DFT results

PBE+D3 gives tetragonal Mg4CBr4 (I4/mmm, No. 139) (at a pressure of 3 GPa) an electron band mass of 0.15 m_0.
rev-vdW-DF2 gives monoclinic MnPSe3 (C2, No. 5) a ΔE_f of -0.2 eV atom⁻¹.
PBE gives orthorhombic PbTiBa2O6 (Amm2, No. 38) (+3.6% equibiaxial strain in (100)) a hole effective mass m_h* harmonically averaged over directions of 1.318 m_0.
PBE+D3(BJ) predicts that TaSbCl (P3m1) (at 8 GPa) has an average DOS within approximately ±0.2 eV of the Fermi level of 0.425 states/eV per atom and an avg. Fermi velocity v_F of 5.580 10⁵ m/s.
PBEsol gives cubic Li2BrCl (Fd-3m, No. 227) a ΔE_f of -1.8 eV atom⁻¹.
r2SCAN predicts that cubic FeCu4F7 (F-43m, No. 216) has a net magnetic moment μ of 0.0 μB/atom.
PBEsol gives cubic Ag3Sb (Pm-3m, No. 221) an average DOS within approximately ±0.2 eV of the Fermi level of 0.272 states/eV per atom, an avg. Fermi velocity v_F of 11.16 10⁵ m/s, a Hill-averaged shear modulus G_H of 25.87 GPa, a Young's modulus E in the Hill approximation of 71.58 GPa, an elastic modulus C11 of 135.2 GPa and an elastic modulus C12 of 85.57 GPa.
PBEsol gives orthorhombic Zr2PbBaO6 (Pmm2, No. 25) (+3% equibiaxial strain in (100)) a longest center-to-vertex distance in the O coordination polyhedron of 2.342 Å and an ε_zz (z normal to the (100) plane) of -1.869 %.